HSE06 gives In3Te4Br [Cm] a calculated electronic band gap of 1.2 eV.